{"compound": "PdPt₆Mg", "space_group": "Fm-3m", "method": "OFR2", "density of states within about 0.4 eV of the Fermi level [states/eV per atom]": 0.996}